Computed values

According to r²SCAN+rVV10, the reaction O-SiHMe(OEt)* + O3 → O-SiH(OEt)(OOOMe)* (oxidant's insertion; following O-H* + SiHMe(OEt)2 → O-SiHMe(OEt)* + EtOH; the grafted Si is bonded to one O of the surface) on α-cristobalite SiO2(101) with 4.9 single silanols per nm² (1.63 nm² cell) has a Si-O distance at the transition state (a bond that the reaction forms) of 1.81 Å, a C-O distance at the transition state (a bond that the reaction forms) of 2.92 Å, a Si-C distance at the transition state (a bond that the reaction breaks) of 2.15 Å and a lower bound on the transition state's imaginary frequency of 206 cm-1.

According to r²SCAN+rVV10, the etch step (*N)2(*NH)SiF + H2O(g) → (*N)2SiF(OH)···*NH2 (H2O adding across the Si-N back bond (to *NH)) on amorphous Si<sub>3</sub>N<sub>4</sub> with F and NH surface densities of 4.3 and 4.3 nm⁻², respectively (at the reacting Si, whose initial neighbours F, N, N and N sit at 1.59, 1.69, 1.80 and 1.84 Å, lateral cell area 1.16 nm²) (remark: one patch of a glass that a learned potential made; one site of one small amorphous model; the surface is metastable, as it has a lower form) has a Si-O distance at the transition state (a bond that the reaction forms) of 1.86 Å, a N-H distance at the transition state (a bond that the reaction forms) of 1.30 Å, a O-H distance at the transition state (a bond that the reaction breaks) of 1.22 Å and a lower bound on the transition state's imaginary frequency of 1245 cm-1.

According to r²SCAN+rVV10, the etch step (*Ge)SiH2Cl + H2O(g) → *GeH + SiH2Cl(OH)(g) (H2O breaking the last Si-Ge back bond) on H/Ge(111) at a coverage of one H on every top-layer Ge atom (1.25 nm² supercell) has a Si-O distance at the transition state (a bond that the reaction forms) of 1.80 Å, a Ge-H distance at the transition state (a bond that the reaction forms) of 2.27 Å, a O-H distance at the transition state (a bond that the reaction breaks) of 1.01 Å and a Si-Ge distance at the transition state (a bond that the reaction breaks) of 2.99 Å.